monoclinic HfPb2Si3N8 in Pm, No. 6 was studied in r2SCANh (remark: doubtful: it includes the strain energy of another functional's geometry), where its energy of mixing ΔE_mix (reference states: Pb3Si3N8 and Hf3Si3N8, both in space group P-6) equals 1.651 meV/atom.